DFT results

formula  case  theory  near-Fermi-level density of states (DOS, window half-width ≈ 0.4 eV) [states/eV per atom]  DOS spin polarization near EF [%]  net magnetic moment of the simulation cell (spin only) [μ_B]  maximum site-projected spin moment [μ_B]
1T-zirconium(IV) telluride  vanadium dopant on a Zr site, sublattice concentration 1/9  r2SCAN+rVV10  0.309  30.50  2.091  2.095